At the DFT (r2SCAN) level, amorphous indium tin zinc oxide (In:Sn:Zn = 3:1:2 in atomic ratio) with interstitial hydrogen (O-site average, local bonding environment 1 In/1 Sn/1 Zn) (remark: a learned potential made the glass; not checked against measurements) shows an energy relative to the average O site (charge +1) of -0.25 eV.

At the DFT (r2SCAN) level, H_i in a-In-W-O (In:W = 5:1) (site-averaged, O coordinated to 4 In) (remark: a learned potential made the glass; not checked against measurements) shows an energy relative to the average O site (charge +1) of 0.09 eV.